Computed values

formula & symmetry & system & theory & remark & surface energy per unit area [J/m^2] & measured \\
\hline
Ag$_{2}$CuSn(010) slab & P2$_{1}$/m & d$_{slab}$ = 9.1 Å & RPBE & doubtful: it includes the strain energy of another functional's geometry & 0.52 & - \\
ZrGeSi(010) slab & Fdd2 & d$_{slab}$ = 11.4 Å & PBE & - & 1.56 & - \\
Zr2TiN3 & Immm & (001) surface, 18.9 Å film & LDA & doubtful: it includes the strain energy of another functional's geometry & 3.11 & - \\
bcc Au(110) slab & - & d$_{slab}$ = 9.2 Å & MACE-MPA-0 (machine-learned potential) & - & 0.73 & Au (Fm-3m): mean surface energy = 1.41 J/m² (at melting point, in vacuum, zero creep) \\
zinc-blende GaN(110) slab & F$\bar{4}$3m & d$_{slab}$ = 11.1 Å & LDA & doubtful: it includes the strain energy of another functional's geometry & 2.25 & - \\
TaGe$_{2}$(0001) slab & P6$_{2}$22 & d$_{slab}$ = 4.5 Å & PBEsol & - & 1.83 & - \\
Ga2AlNAs2 & Imm2 & (100) surface, 7.4 Å film & MS2 & doubtful: it includes the strain energy of another functional's geometry & 0.68 & - \\
LaYO$_{3}$(11$\bar{2}$0) slab & P3m1 & d$_{slab}$ = 5.7 Å & MACE-MPA-0+D3(BJ) (machine-learned potential) & - & 1.50 & - \\
β-LiAg(110) slab & Pm$\bar{3}$m & d$_{slab}$ = 6.7 Å & PET-MAD-S 1.6 (machine-learned potential) & - & 0.66 & - \\
Pt$_{2}$CuAl$_{6}$(10$\bar{1}$0) slab & P$\bar{3}$m1 & d$_{slab}$ = 7.2 Å & PBEsol & doubtful: it includes the strain energy of another functional's geometry & 1.69 & - \\
CaN2 & I4/mmm & (100) surface, 7.1 Å film & PET-OMat-S (machine-learned potential) & - & 0.55 & - \\
Ga$_{3}$As$_{2}$Sb(010) slab & Imm2 & d$_{slab}$ = 6.2 Å & SevenNet-0 (machine-learned potential) & - & 0.56 & - \\